formula  case  functional  remark  result
baddeleyite-type hafnium(IV) oxide  C_O–Sn_Hf center, O site, CN = 4 (Hf), d_avg = 2.20 Å, M = 2 μB (q = 0), 1 μB (q = -1), metastable at q = 0  HISS  one charge is never the lowest (negative U); the host also self-traps holes; such barriers missed their lab check, and real ones can be far lower  classical capture barrier from the configuration-coordinate curves (hole capture at charge -1) 1.30 eV; Marcus capture barrier (hole capture at charge -1) 1.14 eV
rhombohedral LaAlO3  bismuth incorporated on the aluminum sublattice, spin-polarized, total moment 1 μB at charge state +1 and 0 μB at charge state 0  HSE  one charge is never the lowest (negative U); such barriers missed their lab check, and real ones can be far lower  classical capture barrier from the configuration-coordinate curves (electron capture at charge +1) 0.97 eV; Marcus capture barrier (electron capture at charge +1) 0.43 eV; classical capture barrier from the configuration-coordinate curves (hole capture at charge 0) 0.79 eV; Marcus capture barrier (hole capture at charge 0) 0.54 eV